formula  symmetry  method  remark  surface energy [J/m2]
B16 Bi1 Ca7 O48 Zr8(01-1) surface  P-1, triclinic  DFT-r2SCAN  may be polar  0.71